Simulation summary

Crystal, Symmetry, System, Theory, Result
Hf2Zr2NbS10, P3m1, at 2 GPa, HSE06+D3(BJ), DOS within ~0.4 eV of EF 0.132 states/eV per atom
HfZrTi2Si8, Pm, -0.8% biaxial strain in the (100) plane, PBEsol, DOS within ~0.4 eV of EF 0.280 states/eV per atom; strain energy per atom 1.644 meV/atom; mean biaxial stress (tension positive) -2.118 GPa
Cu3AgAl3, P1, P1 order with 50% unlike pairs, PBEsol, DOS within ~0.4 eV of EF 0.289 states/eV per atom
Pb2Bi2Te5, P-3m1, -, r²SCAN+rVV10, DOS within ~0.4 eV of EF 0.366 states/eV per atom